DFT results

Mg2CuAg (space group Fm-3m)
functional: r2SCAN
interband imaginary permittivity ε″ at 0.5 eV: 11
interband imaginary permittivity ε″ at 0.75 eV: 20
interband imaginary permittivity ε″ at 1 eV: 11
interband imaginary permittivity ε″ at 1.25 eV: 9.9
interband imaginary permittivity ε″ at 1.5 eV: 13
interband imaginary permittivity ε″ at 2 eV: 24

Ba5Au3 (space group I4/mcm)
functional: r2SCAN
Ba 5d contribution to N(EF) in states per eV per Ba atom: 0.79
Au 5d contribution to N(EF) in states per eV per Au atom: 0.033